crystal; symmetry; case; method; remark; result
Ga₅N₃P₂; R3m; -; LDA; -; mean density of states in a window of roughly ±0.2 eV centred on EF 0.049 states/eV per atom
Zr₄SiC₂S; P6̄m2; -; PET-OMat-S (machine-learned potential); -; "single-crystal elastic constant C44 110.8 GPa; Poisson's ratio (Hill) 0.247; polycrystalline P-wave velocity 6.838 km/s; polycrystalline transverse sound velocity 3.962 km/s; elastic Debye temperature θD 520.4 K"
InAl5N4Sb2; R3; on the lattice of InAl5N4As2; HSE; -; calculated smallest valence-to-conduction band gap at the same k-point 1.549 eV
ordered Hg₀.₂Zn₀.₈S₀.₂Te₀.₈; I4̄; -; GGA-PBEsol; -; mean atomic volume 27.0 Å^3/atom
CdCa₂O₃; P3̄m1; -; r²SCAN; without LO-TO splitting; highest-frequency Γ mode without LO–TO splitting 506 1/cm
Ga₂Te₅; I4/m; -; GGA-PBEsol; -; mean atomic volume 30.1 Å^3/atom
Ni₂ZrSc; Fm3̄m; lattice parameters set to ScZrRu₂ values; r²SCAN; -; magnetic moment 0.00 Bohr magnetons per atom
PtZnScMg; P4mm; -; GGA-PBEsol; doubtful; mean carrier speed at the Fermi energy 5.180 10⁵ m/s
PdTi₅; Cmmm; -; GGA-PBEsol; -; "mean density of states in a window of roughly ±0.2 eV centred on EF 1.354 states/eV per atom; Voigt–Reuss–Hill shear modulus 34.08 GPa; Young's modulus (Voigt–Reuss–Hill average) 94.21 GPa; Poisson's ratio (Hill) 0.382; polycrystalline P-wave velocity 5.455 km/s; polycrystalline transverse sound velocity 2.384 km/s"
Al4P3As; P3m1; -; rev-vdW-DF2; -; orientationally averaged effective hole mass (harmonic average) 0.362 m_e
TiSc₂SiC; P4/mmm; -; MACE-MPA-0 (machine-learned potential); -; E_form -0.66 eV atom⁻¹
SnMgNa₂Se₄; I4̄; pressure: 0.5 GPa; HSE; -; calculated smallest valence-to-conduction band gap at the same k-point 2.683 eV
Ni₂Nb; Fmmm; -; rVV10; -; mean density of states in a window of roughly ±0.4 eV centred on EF 0.631 states/eV per atom
Cu₃Pt₂; R3̄m; under biaxial strain of -1.2% in the (0001) plane; vdW-DF-C09; -; calculated electronic band gap 0.00 eV
ordered Ga₀.₅Al₂.₅N₂P; P3m1; -; PET-MAD-S 1.6 (machine-learned potential); -; compression modulus 147 GPa
SnPd₂Mg; Fm3̄m; -; LDA; without LO-TO splitting; highest-frequency Γ mode without LO–TO splitting 254 1/cm
ordered K₀.₅Na₀.₅ZnP; P3̄m1; -; PET-OMat-S (machine-learned potential); -; "single-crystal elastic constant C44 15.37 GPa; Poisson's ratio (Hill) 0.208; polycrystalline P-wave velocity 4.917 km/s; polycrystalline transverse sound velocity 2.984 km/s; elastic Debye temperature θD 346.4 K"
AlPt; C2/m; -; MS-PBEl; -; mean atomic volume 14.5 Å^3/atom
CoMg; Pm-3m; -; optPBE-vdW; without LO-TO splitting; highest-frequency Γ mode without LO–TO splitting 290 1/cm
V₃B₄; Immm; lattice parameters set to Mo₃B₄ values; MVS; -; mean density of states in a window of roughly ±0.2 eV centred on EF 0.471 states/eV per atom
AlNi₂; Cmc2₁; pressure: 10 GPa; optB86b-vdW; -; mean atomic volume 11.2 Å^3/atom
GaCaBa₂O; P4/mmm; -; GGA-PBEsol; doubtful: the cell and its end members may not have kept one structure; enthalpy of mixing ΔH_mix from the Pm3̄m end members Ca₃GaO and Ba₃GaO 12.84 meV atom⁻¹
PbCdP₂; I4̄2d; -; LDA; -; "Voigt–Reuss–Hill shear modulus 29.10 GPa; Young's modulus (Voigt–Reuss–Hill average) 75.46 GPa; single-crystal elastic constant C11 86.53 GPa; single-crystal elastic constant C12 49.95 GPa; single-crystal elastic constant C13 49.27 GPa; single-crystal elastic constant C33 86.48 GPa"
Zn₇STe₆; R3̄m; -; HSE; -; calculated electronic band gap 0.00 eV